We ran r2SCAN-D4//ωB97X-D3(BJ) on gaseous RuF(CO)4 (name: tetracarbonylfluororuthenium) (remark: not checked against measurements) and found that its vertical IE is 8.11 eV, its adiabatic ionization energy is 7.75 eV, its EA_v is 2.06 eV, its adiabatic electron affinity E_ea is 2.75 eV and its vertical electron detachment energy of the anion is 3.67 eV. When gaseous Cu(NHMe) (name: (methylamido)copper) is calculated with ωB97M-V//ωB97X-D3(BJ) (remark: not checked against measurements), the vertical IE is 7.53 eV, the adiabatic ionization energy is 7.13 eV, the EA_v is 0.60 eV, the adiabatic electron affinity E_ea is 0.66 eV and the vertical electron detachment energy of the anion is 0.71 eV. When gaseous TiF (name: titanium monofluoride) is calculated with PBE0-D3(BJ)//ωB97X-D3(BJ), the vertical IE is 7.07 eV. When gaseous RuCl2(CO)4 (name: tetracarbonyldichlororuthenium) is calculated with ωB97M-V//ωB97X-D3(BJ) (remark: not checked against measurements), the vertical IE is 9.64 eV, the adiabatic ionization energy is 9.16 eV, the EA_v is 0.64 eV, the adiabatic electron affinity (AEA) with the anion as a loose complex of fragments is 1.68 eV and the VDE (fragmented anion, loosely held together) is 3.21 eV. When gaseous HfHF2 (name: difluorohydridohafnium) is calculated with CCSD(T)//ωB97X-D3(BJ) (remark: not checked against measurements), the vertical IE is 8.10 eV, the adiabatic ionization energy is 7.68 eV, the EA_v is 0.97 eV, the adiabatic electron affinity E_ea is 1.00 eV and the vertical electron detachment energy of the anion is 1.05 eV. We ran r2SCAN-D4//ωB97X-D3(BJ) on gaseous Nb(NtBu)(OH)3 (name: (tert-butylimido)trihydroxoniobium) (remark: not checked against measurements) and found that its vertical IE is 8.95 eV, its adiabatic ionization energy is 8.05 eV, its adiabatic electron affinity E_ea is -0.04 eV and its vertical electron detachment energy of the anion is 0.99 eV. We ran CCSD(T)//ωB97X-D3(BJ) on gaseous AlH2(SMe) (name: dihydrido(methanethiolato)aluminium) (remark: not checked against measurements) and found that its vertical IE is 9.51 eV, its adiabatic ionization energy is 9.08 eV, its adiabatic electron affinity E_ea is 0.41 eV and its vertical electron detachment energy of the anion is 1.20 eV. When gaseous Mo(OH)3 (name: trihydroxomolybdenum) is calculated with ωB97M-V//ωB97X-D3(BJ) (remark: not checked against measurements), the vertical IE is 8.40 eV, the EA_v is 0.51 eV, the adiabatic electron affinity E_ea is 0.73 eV and the vertical electron detachment energy of the anion is 0.89 eV. When gaseous GeCl4(py) (name: tetrachloro(pyridine)germanium) is calculated with ωB97M-V//ωB97X-D3(BJ) (remark: not checked against measurements), the vertical IE is 10.25 eV, the EA_v is 0.27 eV, the adiabatic electron affinity (AEA) with the anion as a loose complex of fragments is 2.10 eV and the VDE (fragmented anion, loosely held together) is 3.88 eV. When gaseous Me2C=CH2 (name: isobutene) is calculated with PBE0-D3(BJ)//ωB97X-D3(BJ), the vertical IE is 9.21 eV and the adiabatic ionization energy is 8.83 eV. We ran ωB97M-V//ωB97X-D3(BJ) on gaseous GeEt (name: ethylgermanium) (remark: not checked against measurements) and found that its vertical IE is 6.89 eV, its adiabatic ionization energy is 6.74 eV, its EA_v is 0.72 eV, its adiabatic electron affinity E_ea is 0.76 eV and its vertical electron detachment energy of the anion is 0.81 eV. We ran r2SCAN-D4//ωB97X-D3(BJ) on gaseous TiCl3(NH3) (name: amminetrichlorotitanium) (remark: not checked against measurements) and found that its vertical IE is 7.30 eV, its adiabatic ionization energy is 7.00 eV, its EA_v is 0.80 eV, its adiabatic electron affinity E_ea is 1.21 eV and its vertical electron detachment energy of the anion is 1.73 eV. When gaseous ZrCl3(acac) (name: (acetylacetonato)trichlorozirconium) is calculated with B2GP-PLYP-D3(BJ)//ωB97X-D3(BJ) (remark: not checked against measurements), the vertical IE is 9.74 eV, the adiabatic ionization energy is 9.15 eV, the EA_v is 1.12 eV, the adiabatic electron affinity E_ea is 1.66 eV and the vertical electron detachment energy of the anion is 2.14 eV. We ran ωB97M-V//ωB97X-D3(BJ) on gaseous Ni(CO)2(OH2) (name: aquadicarbonylnickel) (remark: not checked against measurements; unsure, as CCSD(T) disagrees; the double hybrid and the other functionals disagree) and found that its vertical IE is 7.18 eV and its adiabatic ionization energy is 6.47 eV. We ran r2SCAN-D4//ωB97X-D3(BJ) on gaseous SeH(NEtMe) (name: (ethylmethylamido)hydridoselenium) (remark: not checked against measurements) and found that its vertical IE is 8.57 eV, its adiabatic electron affinity (AEA) with the anion as a loose complex of fragments is 0.77 eV and its VDE (fragmented anion, loosely held together) is 2.56 eV. We ran B2GP-PLYP-D3(BJ)//ωB97X-D3(BJ) on gaseous InH(NMe2) (name: (dimethylamido)hydridoindium) (remark: not checked against measurements) and found that its vertical IE is 7.55 eV, its adiabatic ionization energy is 6.42 eV, its EA_v is 1.11 eV, its adiabatic electron affinity E_ea is 1.62 eV and its vertical electron detachment energy of the anion is 1.89 eV. We ran r2SCAN-D4//ωB97X-D3(BJ) on gaseous GaF (name: gallium monofluoride) (remark: this method's mean absolute error is over its lab check's limit) and found that its vertical IE is 10.56 eV. We ran B2GP-PLYP-D3(BJ)//ωB97X-D3(BJ) on gaseous CuH2 (name: copper dihydride) (remark: not checked against measurements) and found that its vertical IE is 9.25 eV and its vertical electron detachment energy of the anion is 3.29 eV. When gaseous W(C6H6)2 (name: bis(benzene)tungsten) is calculated with PBE0-D3(BJ)//ωB97X-D3(BJ) (remark: not checked against measurements), the vertical IE is 5.15 eV and the adiabatic ionization energy is 5.21 eV. We ran CCSD(T)//ωB97X-D3(BJ) on gaseous GaCl(NH3) (name: amminechlorogallium) (remark: not checked against measurements) and found that its vertical IE is 8.87 eV and its adiabatic ionization energy is 8.14 eV. We ran CCSD(T)//ωB97X-D3(BJ) on gaseous IrI3 (name: iridium triiodide) (remark: not checked against measurements; includes a large, rough spin-orbit shift; a ground state's spin is unsure) and found that its vertical IE is 8.16 eV. When gaseous ZrCl(OMe) (name: chloro(methoxo)zirconium) is calculated with CCSD(T)//ωB97X-D3(BJ) (remark: not checked against measurements; a ground state's spin is unsure; not a one-electron transition, so may not be a spectrum's first strong band), the vertical IE is 6.84 eV. We ran ωB97M-V//ωB97X-D3(BJ) on gaseous LaCl2(NEtMe) (name: dichloro(ethylmethylamido)lanthanum) (remark: not checked against measurements) and found that its vertical IE is 8.27 eV, its adiabatic ionization energy is 7.51 eV, its EA_v is 0.75 eV, its adiabatic electron affinity E_ea is 0.84 eV and its vertical electron detachment energy of the anion is 0.98 eV. When gaseous HfF3(NMe2) (name: (dimethylamido)trifluorohafnium) is calculated with CCSD(T)//ωB97X-D3(BJ) (remark: not checked against measurements), the vertical IE is 9.22 eV, the adiabatic electron affinity E_ea is 0.14 eV and the vertical electron detachment energy of the anion is 1.61 eV.